Calculated properties

When WCl5 adsorbed on a full inhibitor layer of (dimethylamino)trimethylsilane (bound by SiMe3(NMe2) → SiC5H14N* + ½ H2; 2.0 per nm²), less one molecule per cell, on clean W(110) surface (1.48 nm² cell) is calculated with transition-state theory on rev-vdW-DF2//r2SCAN+rVV10 (remark: not checked against measurements; with estimated vibrations), the Arrhenius activation energy of molecular desorption (400 °C) is 6.10 eV, the log10 of the rate constant of molecular desorption in s⁻¹ (250 °C) is -41.3, the log10 of the rate constant of molecular desorption in s⁻¹ (400 °C) is -28.1 and the log10 of the rate constant of molecular desorption in s⁻¹ (550 °C) is -19.8. We ran transition-state theory on optB88-vdW//r2SCAN+rVV10 on (diethylamino)trimethylsilane adsorbed on clean Mo(110) surface (1.12 nm² cell) (remark: not checked against measurements) and found that its Arrhenius activation energy of molecular desorption (250 °C) is 1.01 eV, its log10 of the rate constant of molecular desorption in s⁻¹ (150 °C) is 6.9, its log10 of the rate constant of molecular desorption in s⁻¹ (250 °C) is 9.3, its log10 of the rate constant of molecular desorption in s⁻¹ (350 °C) is 10.8 and its log10 of the rate constant of molecular desorption in s⁻¹ (450 °C) is 11.9. When H2O adsorbed on a full inhibitor layer of 3-hexyne (bound by hexyne → C6H9* + ½ H2; 2.7 per nm²) on clean Cu(111) surface (1.48 nm² cell) is calculated with transition-state theory on optB88-vdW//r2SCAN+rVV10 (remark: r2SCAN+rVV10 missed its lab check on layers' densities and losses), the Arrhenius activation energy of molecular desorption (250 °C) is 0.26 eV, the log10 of the rate constant of molecular desorption in s⁻¹ (150 °C) is 11.4, the log10 of the rate constant of molecular desorption in s⁻¹ (250 °C) is 12.0, the log10 of the rate constant of molecular desorption in s⁻¹ (350 °C) is 12.4 and the log10 of the rate constant of molecular desorption in s⁻¹ (450 °C) is 12.7. We ran transition-state theory on optB88-vdW//r2SCAN+rVV10 on tricarbonyl(trimethylenemethane)ruthenium adsorbed on a full inhibitor layer of HCOOH (bound by HCOOH + NH2* → CHO2* + NH3; 4.3 per nm²) on amorphous Si3N4 with 4.3 NH2 and 4.3 NH per nm² (1.16 nm² cell) (remark: not checked against measurements; one patch of a glass that a learned potential made; the slab has a lower form; with estimated vibrations) and found that its Arrhenius activation energy of molecular desorption (250 °C) is 0.68 eV, its log10 of the rate constant of molecular desorption in s⁻¹ (150 °C) is 9.4, its log10 of the rate constant of molecular desorption in s⁻¹ (250 °C) is 11.0 and its log10 of the rate constant of molecular desorption in s⁻¹ (350 °C) is 12.0. We ran transition-state theory on ωB97M-V//r2SCAN+rVV10 on HfCl4 adsorbed on a full inhibitor layer of acetylacetone (enol) (bound by Hacac + OH* → C5H7O2* + H2O; 3.1 per nm²), less one molecule per cell, on non-crystalline Ta2O5 with 4.7 surface OH groups per square nanometer (1.27 nm² cell) (remark: not checked against measurements; one patch of a glass that a learned potential made; the slab has a lower form; with estimated vibrations) and found that its Arrhenius activation energy of molecular desorption (250 °C) is 2.71 eV, its log10 of the rate constant of molecular desorption in s⁻¹ (150 °C) is -14.9, its log10 of the rate constant of molecular desorption in s⁻¹ (250 °C) is -8.7 and its log10 of the rate constant of molecular desorption in s⁻¹ (350 °C) is -4.5. We ran transition-state theory on rev-vdW-DF2//r2SCAN+rVV10 on tricarbonyl(trimethylenemethane)ruthenium adsorbed on a full inhibitor layer of pyrrole (bound by pyrrole → C4H4N* + ½ H2; 3.9 per nm²), less one molecule per cell, on pristine (100) surface of TiN (1.78 nm² cell) (remark: not checked against measurements; the inhibitors move aside, over an unknown barrier; with estimated vibrations) and found that its Arrhenius activation energy of molecular desorption (250 °C) is 0.84 eV, its log10 of the rate constant of molecular desorption in s⁻¹ (150 °C) is 7.5, its log10 of the rate constant of molecular desorption in s⁻¹ (250 °C) is 9.4 and its log10 of the rate constant of molecular desorption in s⁻¹ (350 °C) is 10.7. We ran transition-state theory on r2SCAN+rVV10 on trimethylaluminium adsorbed on non-crystalline SiO2 with 4.1 surface OH groups per square nanometer (1.45 nm² cell) (remark: not checked against measurements; one patch of a glass that a learned potential made; the slab has a lower form) and found that its Arrhenius activation energy of molecular desorption (250 °C) is 1.05 eV, its log10 of the prefactor of molecular desorption in s⁻¹ (250 °C) is 18.2, its log10 of the rate constant of molecular desorption in s⁻¹ (150 °C) is 5.7, its log10 of the rate constant of molecular desorption in s⁻¹ (250 °C) is 8.1, its log10 of the rate constant of molecular desorption in s⁻¹ (350 °C) is 9.7 and its log10 of the rate constant of molecular desorption in s⁻¹ (450 °C) is 10.8. We ran transition-state theory on r2SCAN+rVV10 on HfCl4 adsorbed on a full inhibitor layer of benzenethiol (bound by PhSH → C6H5* + S* + ½ H2; 1.9 per nm²) on clean Ru(0001) surface (1.57 nm² cell) (remark: not checked against measurements; the inhibitors move aside, over an unknown barrier; with estimated vibrations) and found that its Arrhenius activation energy of molecular desorption (250 °C) is 0.72 eV, its log10 of the prefactor of molecular desorption in s⁻¹ (250 °C) is 17.6, its log10 of the rate constant of molecular desorption in s⁻¹ (150 °C) is 9.0, its log10 of the rate constant of molecular desorption in s⁻¹ (250 °C) is 10.7 and its log10 of the rate constant of molecular desorption in s⁻¹ (350 °C) is 11.8. We ran transition-state theory on r2SCAN+rVV10 on tetrakis(dimethylamido)molybdenum adsorbed on a full inhibitor layer of (dimethylamino)trimethylsilane (bound by SiMe3(NMe2) + H* → SiC3H9* + C2H7N; 2.7 per nm²), less one molecule per cell, on non-crystalline Al2O3 with 7.2 surface OH groups per square nanometer (1.11 nm² cell) (remark: not checked against measurements; one patch of a glass that a learned potential made; the slab has a lower form; with estimated vibrations) and found that its Arrhenius activation energy of molecular desorption (250 °C) is 0.77 eV, its log10 of the prefactor of molecular desorption in s⁻¹ (250 °C) is 18.6, its log10 of the rate constant of molecular desorption in s⁻¹ (150 °C) is 9.5, its log10 of the rate constant of molecular desorption in s⁻¹ (250 °C) is 11.3 and its log10 of the rate constant of molecular desorption in s⁻¹ (350 °C) is 12.4. When tetrakis(dimethylamido)hafnium adsorbed on a full inhibitor layer of ethanol (bound by EtOH + OH* → C2H5O* + H2O; 4.5 per nm²), less one molecule per cell, on hydroxylated monoclinic ZrO2(-111), with 4.5 bridging OH per nm² (1.33 nm² cell) is calculated with transition-state theory on optB88-vdW//r2SCAN+rVV10 (remark: not checked against measurements; with estimated vibrations), the Arrhenius activation energy of molecular desorption (250 °C) is 1.22 eV, the log10 of the rate constant of molecular desorption in s⁻¹ (150 °C) is 8.1, the log10 of the rate constant of molecular desorption in s⁻¹ (250 °C) is 10.9 and the log10 of the rate constant of molecular desorption in s⁻¹ (350 °C) is 12.8. When tetrakis(dimethylamido)hafnium adsorbed on a full inhibitor layer of ethanol (bound by EtOH + OH* → C2H5O* + H2O; 5.9 per nm²), less one molecule per cell, on non-crystalline HfO2 with 6.7 surface OH groups per square nanometer (1.19 nm² cell) is calculated with transition-state theory on optB88-vdW//r2SCAN+rVV10 (remark: not checked against measurements; one patch of a glass that a learned potential made; with estimated vibrations), the Arrhenius activation energy of molecular desorption (250 °C) is 0.99 eV, the log10 of the rate constant of molecular desorption in s⁻¹ (150 °C) is 7.3, the log10 of the rate constant of molecular desorption in s⁻¹ (250 °C) is 9.5 and the log10 of the rate constant of molecular desorption in s⁻¹ (350 °C) is 11.1. When tetrakis(tert-butoxo)hafnium adsorbed on amorphous WO3 surface bearing 4.1 OH groups per square nanometer, a model of the native oxide on W metal (1.46 nm² cell) is calculated with transition-state theory on r2SCAN+rVV10 (remark: not checked against measurements; one patch of a glass that a learned potential made), the Arrhenius activation energy of molecular desorption (250 °C) is 1.37 eV, the log10 of the prefactor of molecular desorption in s⁻¹ (250 °C) is 20.9, the log10 of the rate constant of molecular desorption in s⁻¹ (150 °C) is 4.5, the log10 of the rate constant of molecular desorption in s⁻¹ (250 °C) is 7.7, the log10 of the rate constant of molecular desorption in s⁻¹ (350 °C) is 9.8 and the log10 of the rate constant of molecular desorption in s⁻¹ (450 °C) is 11.3.